crystal	space group	system	method	remark	result
Mg2Ir3Zn3	Amm2	(010) surface, 5.9 Å film	DFT-PBEsol	-	work function 4.81 eV
CaIn2Ir4Sn4	-	(001)-oriented film, roughly 14 angstroms thick, using the ordered phase's crystallographic axes, outermost tin atoms replaced by silicon	DFT-PBEsol	-	mean nearest-neighbour (NN) spacing 2.572 Å; separation of the outermost nuclei along the surface normal 12.88 Å; nearest-neighbor distance between a substituted site and the rest of the film 2.365 Å
monoclinic Ta4W3Mo4(110) slab	#12	film thickness 4.4 Å	DFT-PBEsol	-	surface formation energy 3.20 J m⁻²
Sc4Ti2Zn7	R3m	-	DFT-r2SCAN	doubtful	ΔH_mix relative to Sc6Zn7 (R-3m) and Ti6Zn7 (R-3m) 34.89 meV/atom
Sn2O3	-	P_Sn (6-fold site) in a sheet, substituted fraction x = 1/12	DFT-PBEsol	-	work function 3.53 eV
fcc Ni	-	Ta_Ni, substituted fraction x = 1/27	DFT-r2SCAN	doubtful	substitution energy E_sub -0.67 eV
TlSbTeO6	P312	(11-20) surface, 7.9 Å film	HISS	doubtful: it includes the strain energy of another functional's geometry	surface formation energy 0.88 J m⁻²
rhombohedral Sr2AuN	#160	-	optB88-vdW	-	harmonic mean of the directional hole effective masses 2.803 m₀
cubic Fr3IrF6(110) slab	#225	film thickness 6.8 Å	DFT-HSE06	doubtful: the cells may differ in a second way, such as a distortion that only some of them made, so their differences needn't come from the stated change	IP 4.27 eV
monoclinic PbGe2Br6	#12	2D form, 2-layer	mBEEF	-	E_vac − E_CBM 4.23 eV
hexagonal Mg3Y3PdCu2	#189	-	DFT-r2SCAN	-	lattice parameter a 7.450 Å; c 4.026 Å; volumetric mass density 4.918 g/cc; mean nearest-neighbour (NN) spacing 2.848 Å; minimum nearest-neighbour distance 2.705 Å
orthorhombic Nb4Ni3Pt	#42	-	DFT-PBEsol	doubtful: the cell and its end members may not have kept one structure	ΔH_mix relative to NbPt (Pmma) and NbNi (Pmma) 21.35 meV/atom
RuFeSi	Cmcm	(100) surface, 3.8 Å film	rVV10+SOC	doubtful	DOS within ~0.2 eV of E_F 1.219 states/eV per atom
Nb10Si7	P-31m	neutral Nb vacancy (site 2 of 3), 34-atom cell, Nb-rich	DFT-r2SCAN	-	E_form 2.42 eV
rhombohedral CdAt2	#166	2D form, 2-layer	DFT (LDA)	-	calculated E_g^dir 1.524 eV
Y3Sc3In2N8	P2/m	-	r2SCAN+D3(BJ)-ATM	-	calculated largest spacing between adjacent energy levels near the Fermi level 1.167 eV; calculated E_gap (HOMO-LUMO) 1.167 eV